Computed values

r²SCAN gives RuP3O9 in P2_1/c an effective density of valence states at 300 K of 3e+20 per cm³, a distance to the next valence band of its spin of 0.00 eV and a distance to the valence top of the other spin of 0.37 eV.
r²SCAN+rVV10 predicts that C32H20Cl4Cu2N2O8 in C2/m has a bulk modulus of 13 GPa.
r²SCAN predicts that Sr3Mg2Au4 in C2/m has a permittivity at 633 nm (ε1) of -9.9 and a permittivity at 633 nm (ε2) of 12.
r²SCAN predicts that MnPd5Al2 in I4/mmm has a mean Bader charge (Mn) of 0.94 e, a mean Bader charge (Pd) of -0.98 e and a mean Bader charge (Al) of 1.99 e.
r²SCAN gives Cu3Zn2Ga8 in P2/m a formation energy of 0.01 eV/atom.
r²SCAN+U gives iron(II) titanate in Cc a mean electron effective mass of 3.20 m_e.
r²SCAN+rVV10 predicts that RbBaAg2Te4 in I4mm has a wavelength (dip in reflectance) of 550 nm and a reflectance (dip in reflectance) of 12 %.
r²SCAN gives Tm3Cu4Ge4 in Immm an electrons per atom (filled shells, Tm 5d) of 2.3, a band centre from the Fermi level (filled shells, Tm 5d) of -2.95 eV, an electrons per atom (filled shells, Cu 3d) of 9.7, a band centre from the Fermi level (filled shells, Cu 3d) of -3.44 eV, an electrons per atom (filled shells, Ge 4s) of 1.4 and a band centre from the Fermi level (filled shells, Ge 4s) of -9.15 eV.
r²SCAN predicts that CaCu2Al2 in I4/mmm has a states at the Fermi level of 0.46 per eV per atom.
r²SCAN predicts that Mg4In7Ga in P-1 has a nearest neighbours (Mg–Ga) of 3.07 Å, a nearest neighbours (In–In) of 3.13 Å and a nearest neighbours (Mg–In) of 3.13 Å.
r²SCAN predicts that Y4Ni3Ag in Pmm2 has an elastic constant (C11) of 95.4 GPa, an elastic constant (C12) of 68.7 GPa, an elastic constant (C13) of 57.4 GPa, an elastic constant (C22) of 105 GPa, an elastic constant (C23) of 75.5 GPa and an elastic constant (C33) of 104 GPa.
r²SCAN gives FeNi2Pt3 in Cmmm a field gradient Vzz (Fe) of -1.56 ×10²¹ V/m² and a field gradient's asymmetry (Fe) of 0.57.